DFT results

Formula, System, Functional, Remark, Result
clean W(110), "reaction HfCp(NMe2)3 → Hf(C5H5)(NMe2)2* + NMe2* (HfCp(NMe2)3 = (cyclopentadienyl)tris(dimethylamido)hafnium) at a full inhibitor layer of aniline (bound by aniline → C6H6N* + ½ H2; 2.7 per nm²), 1.48 nm² cell", r2SCAN+rVV10, "not checked against measurements; a structure isn't fully relaxed; from a constrained structure, not a true saddle", "transition-state energy (relative to the separated reactants) 3.18 eV; activation barrier (from the adsorbed state) 4.15 eV; shift of the transition-state energy by the inhibitor (inhibited less uninhibited surface, each at its best site) 6.15 eV"
OH-terminated amorphous HfO2 (6.7 OH nm⁻²), "reaction Hf(NMe2)4 → HfC8H24N4(H)* (in which the surface's O-H bond parts, with what it took from the surface in brackets; Hf(NMe2)4 = tetrakis(dimethylamido)hafnium) at a full inhibitor layer of benzotriazole (bound by benzotriazole + OH* → C6H4N3* + H2O; 4.2 per nm²), 1.19 nm² cell", ωB97M-V//r2SCAN+rVV10, "not checked against measurements; one patch of a glass that a learned potential made; the inhibitors move aside, over an unknown barrier", transition-state energy (relative to the separated reactants) 1.18 eV; activation barrier (from the adsorbed state) 2.16 eV
clean Ru(0001), "reaction HfCl4 → HfCl3* + Cl* at a full inhibitor layer of 1,3-diisopropylimidazol-2-ylidene (bound by IiPr → C9H15N2* + ½ H2; 1.9 per nm²), 1.57 nm² cell", rev-vdW-DF2//r2SCAN+rVV10, "not checked against measurements; an unconfirmed saddle; the inhibitors move aside, over an unknown barrier", "transition-state energy (relative to the separated reactants) 1.06 eV; activation barrier (from the adsorbed state) 1.48 eV; shift of the transition-state energy by the inhibitor (inhibited less uninhibited surface, each at its best site) 3.38 eV"
clean (100)-oriented TiN surface, "reaction [C6H6N]* + AlHMe2 → Me* + [C6H6N]AlHMe* (AlHMe2 = hydridodimethylaluminium) at a full inhibitor layer of aniline (bound by aniline → C6H6N* + ½ H2; 4.5 per nm²), less one molecule per cell,, 1.78 nm² cell", r2SCAN+rVV10, "not checked against measurements; a lower path may exist; its electronic state is in doubt; the top may be a constrained point on the way into the layer; the top of the way in, as none of the reaction's own was located", transition-state energy (relative to the separated reactants) -0.22 eV
methylated a-SiO2 (SiOCH model) with 2.8 Si-CH3 and 1.4 OH per nm², "reaction O-H* + Ni(dmap)2 → O-Ni(dmap)* + Hdmap (Ni(dmap)2 = bis(1-dimethylamino-2-propoxo)nickel) at a full inhibitor layer of (dimethylamino)trimethylsilane (bound by SiMe3(NMe2) + H* → SiC3H9* + C2H7N; 0.7 per nm²), 1.45 nm² cell", rev-vdW-DF2//r2SCAN+rVV10, not checked against measurements; an unconfirmed saddle; one patch of a glass that a learned potential made; the slab may have a lower form, "transition-state energy (relative to the separated reactants) 0.47 eV; activation barrier (from the adsorbed state) 1.26 eV; shift of the transition-state energy by the inhibitor (inhibited less uninhibited surface, each at its best site) 0.81 eV"
clean Cu(100), "reaction Ru(EtCp)2 → C14H17Ru* + H* (by C-H scission; Ru(EtCp)2 = bis(ethylcyclopentadienyl)ruthenium) at a full inhibitor layer of butanethiol (bound by BuSH → C4H9S* + ½ H2; 5.9 per nm²), 1.01 nm² cell", r2SCAN+rVV10, "not checked against measurements; a surface atom is drawn up, over an unknown barrier; from a constrained structure, not a true saddle; its electronic state is in doubt", "transition-state energy (relative to the separated reactants) 4.09 eV; shift of the transition-state energy by the inhibitor (inhibited less uninhibited surface, each at its best site) 4.22 eV"